First-principles data

Calculations on an O atom (bonded to 1 Ga and 2 Zn; 3.80 Å from the defect) at interstitial H (charge -1; as a hydroxyl; nearest metals Ga at 2.6 Å, Ga at 2.6 Å, Zn at 3.1 Å, Zn at 3.1 Å and Zn at 3.2 Å) in amorphous phase of InGaZnO<sub>4</sub> (3 K/ps quench) with HSE06 on r2SCAN geometries (remark: such values missed their lab check; a learned potential made the glass; metals trap two of the electrons, and in HSE06 such forms are almost never as stable as charge +1; includes a lasting rearrangement of the glass) yield a quadrupole coupling C_Q of ¹⁷O of 5.59 MHz.